At the transition-state theory on rev-vdW-DF2//r2SCAN+rVV10 (no better than guessing on published processes) level, the initial uptake of bis(ethylcyclopentadienyl)ruthenium after the inhibitor 3-hexyne (100 Pa; a full layer wherever it stays) on clean Cu(111) vs. SiOCH modelled as methylated a-SiO2 with 2.8 Si-CH3/nm² and 1.4 OH/nm² (gas-phase precursor at a pressure of 10 Pa) (remark: this method missed its lab check on sticking probabilities; first steps on ideal surfaces, not a film's selectivity; one patch of a glass that a learned potential made; the slab may have a lower form; this approach missed its lab check on selectivity; uptake on Cu(111) is rough; uptake on SiOCH may be too high) shows a log10 of the uptake rate ratio of Cu(111) to SiOCH at 250 °C of 1.8.